Calculated properties

B_Si defect coordinated to 1 Ti and 4 Si at site 1 in plane 2 of Si/a-Ti0.50Si0.50 junction sample 11 by DFT (r2SCAN) => V_doped − V_undoped -15.5 Å^3, energy change remaining after removal of the dopant 0.00056 eV, magnitude of the residual volume change ΔV_res after dopant removal 0.096 Å^3
phosphorus substituted for silicon at site 1 (next to 1 Ge and 3 Si) in atomic plane 3 of wide sample 10 of an amorphous Ti0.50(Si,Ge)0.50 contact on Si0.5Ge0.5 by DFT (r2SCAN) => V_doped − V_undoped -0.811 Å^3, energy change remaining after removal of the dopant 0.00080 eV, magnitude of the residual volume change ΔV_res after dopant removal 0.15 Å^3